{"formula": "Rb3CuS2", "sg": "#167", "xc": "r2SCAN+rVV10", "⟨q_Bader⟩(Rb) [e]": 0.78, "⟨q_Bader⟩(Cu) [e]": 0.17, "⟨q_Bader⟩(S) [e]": -1.26}
{"formula": "K3Al(PO4)2", "sg": "#12", "xc": "r²SCAN", "⟨q_Bader⟩(K) [e]": 0.86, "⟨q_Bader⟩(Al) [e]": 2.63, "⟨q_Bader⟩(P) [e]": 3.87, "⟨q_Bader⟩(O) [e]": -1.62}
{"formula": "Ni2RhIr3", "sg": "#15", "xc": "r²SCAN", "⟨q_Bader⟩(Ni) [e]": 0.26, "⟨q_Bader⟩(Rh) [e]": 0.00, "⟨q_Bader⟩(Ir) [e]": -0.17}
{"formula": "Ni6SiAs", "sg": "#123", "xc": "r²SCAN", "⟨q_Bader⟩(Ni) [e]": -0.05, "⟨q_Bader⟩(Si) [e]": 0.45, "⟨q_Bader⟩(As) [e]": -0.16}
{"formula": "CaPt4In6", "sg": "#187", "xc": "r²SCAN", "⟨q_Bader⟩(Ca) [e]": 1.47, "⟨q_Bader⟩(Pt) [e]": -1.25, "⟨q_Bader⟩(In) [e]": 0.59}
{"formula": "NbCuGeSi", "sg": "P4/nmm", "xc": "r²SCAN", "⟨q_Bader⟩(Nb) [e]": 1.00, "⟨q_Bader⟩(Cu) [e]": -0.09, "⟨q_Bader⟩(Ge) [e]": -0.54, "⟨q_Bader⟩(Si) [e]": -0.36}
{"formula": "ScFeRuP2", "sg": "#119", "xc": "r²SCAN", "⟨q_Bader⟩(Sc) [e]": 1.63, "⟨q_Bader⟩(Fe) [e]": 0.10, "⟨q_Bader⟩(Ru) [e]": -0.45, "⟨q_Bader⟩(P) [e]": -0.64}
{"formula": "MnPtAuZn", "sg": "#99", "xc": "r²SCAN", "⟨q_Bader⟩(Mn) [e]": 0.94, "⟨q_Bader⟩(Pt) [e]": -0.88, "⟨q_Bader⟩(Au) [e]": -0.65, "⟨q_Bader⟩(Zn) [e]": 0.59}